B2GP-PLYP-D3(BJ)//ωB97X-D3(BJ) predicts that gaseous Si(iBu)F3 (name: trifluoro(isobutyl)silane) (remark: not checked against measurements) has a vertical ionization energy of 11.48 eV and an adiabatic ionization energy of 10.37 eV.

ωB97M-V//ωB97X-D3(BJ) gives gaseous [NbCl5]2 (name: niobium pentachloride dimer) (remark: not checked against measurements) a vertical ionization energy of 11.00 eV, an adiabatic ionization energy of 9.76 eV, a vertical electron affinity of 3.48 eV, an adiabatic electron affinity of 3.96 eV and an anion vertical detachment energy of 4.25 eV.

ωB97M-V//ωB97X-D3(BJ) predicts that gaseous In(iPr)3 (name: triisopropylindium) (remark: not checked against measurements) has a vertical ionization energy of 7.86 eV, an adiabatic ionization energy of 6.97 eV, an adiabatic electron affinity of 0.52 eV and an anion vertical detachment energy of 1.15 eV.

CCSD(T)//ωB97X-D3(BJ) predicts that gaseous AsH2(vinyl) (name: vinylarsine) (remark: not checked against measurements) has a vertical ionization energy of 9.76 eV and an adiabatic ionization energy of 8.86 eV.

ωB97M-V//ωB97X-D3(BJ) predicts that gaseous Ru(C4H6) (name: (butadiene)ruthenium) (remark: not checked against measurements) has a vertical ionization energy of 6.43 eV, an adiabatic ionization energy of 6.31 eV, a vertical electron affinity of 0.20 eV, an adiabatic electron affinity of 0.24 eV and an anion vertical detachment energy of 0.21 eV.

ωB97M-V//ωB97X-D3(BJ) predicts that gaseous RuBr2(CO)2 (name: dibromodicarbonylruthenium) (remark: not checked against measurements) has a vertical ionization energy of 9.29 eV, a vertical electron affinity of 2.19 eV, an adiabatic electron affinity of 3.25 eV and an anion vertical detachment energy of 4.49 eV.

PBE0-D3(BJ)//ωB97X-D3(BJ) predicts that gaseous [InI3]2 (name: indium triiodide dimer) (remark: not checked against measurements) has a vertical ionization energy of 8.73 eV, an adiabatic ionization energy (the cation is rearranged) of 8.28 eV and an adiabatic electron affinity of 2.76 eV.

B2GP-PLYP-D3(BJ)//ωB97X-D3(BJ) predicts that gaseous Si2H3 (name: disilenyl radical) (remark: not checked against measurements) has a vertical ionization energy of 8.42 eV, a vertical electron affinity of 2.07 eV and an anion vertical detachment energy of 2.20 eV.